{"formula": "Ta2NbWC2", "sg": "P3m1", "case": "(11-20) surface, 6.2 Å film", "xc": "r²SCAN+SOC", "remark": "doubtful: it includes the strain energy of another functional's geometry", "surface energy [J/m2]": 3.6}
{"formula": "inverse Heusler GaCoMn2(110) surface", "sg": "No. 216", "case": "6.0 Å thin film", "xc": "PET-OMat-S (machine-learned potential)", "surface energy [J/m2]": 1.9}
{"formula": "CdAg2SiSSe3(010) surface", "sg": "No. 8", "case": "8.2 Å thin film", "xc": "HSE06 hybrid DFT", "surface energy [J/m2]": 0.3}
{"formula": "Bi2CaO4(110) surface", "sg": "No. 12", "case": "13.3 Å thin film", "xc": "r²SCAN+D3(BJ)-ATM", "surface energy [J/m2]": 0.8}
{"formula": "PdYMg2(001) surface", "sg": "No. 63", "case": "16.5 Å thin film", "xc": "r2SCAN meta-GGA", "surface energy [J/m2]": 1.0}
{"formula": "AlGaN2(010) surface", "sg": "No. 33", "case": "9.4 Å thin film", "xc": "r2SCAN meta-GGA", "surface energy [J/m2]": 2.3}
{"formula": "NbTa4(001) surface", "sg": "No. 87", "case": "6.6 Å thin film", "xc": "GGA-PBEsol", "surface energy [J/m2]": 3.0}
{"formula": "ZnRh2Mo(110) surface", "sg": "No. 123", "case": "3.9 Å thin film", "xc": "HSEsol", "remark": "doubtful: it includes the strain energy of another functional's geometry", "surface energy [J/m2]": 2.6}